Within DFT-LDA, PdCo2PtGe2 [P3m1] is found to have an enthalpy of formation of -0.26 eV per atom.

Ag₇Al [P-1] was studied in r2SCAN meta-GGA, where its enthalpy of formation equals -0.02 eV per atom.